Calculated properties

Q: What does r²SCAN+rVV10 give for an individual W adatom on Ir(111) at +3% (tensile) in-plane biaxial strain (remark: the program warned about an electronic state)?
A: The distance to the nearest Ir atom (at its lowest site) is 2.34 Å, the height above the clean surface's outermost atom (at its lowest site) is 1.55 Å, the Bader charge (at its lowest site) is 0.90 e, the magnitude of its Hirshfeld spin moment (at its lowest site) is 0.00 μB and the energy in the hcp hollow less that in the fcc hollow is -0.183 eV.